Simulation summary

When Mo2WCo5Ni4 (Pmm2) is calculated with SevenNet-l3i5 (machine-learned potential) (remark: without LO-TO splitting), the highest-frequency Γ mode without LO–TO splitting is 277 cm⁻¹.
We ran PET-MAD-S 1.6 (machine-learned potential) on Zn4CdS3Se2 (R3m) (remark: without LO-TO splitting) and found that its highest-frequency Γ mode without LO–TO splitting is 286 cm⁻¹.